Computed values

| Crystal | Space group | Theory | Volume [Å³ per atom] |
|---|---|---|---|
| Ga2In2AsSb3 | R3m | HSE03 | 31 |
| Hf2TiAl intermetallic | P4/mmm | rev-vdW-DF2 | 19 |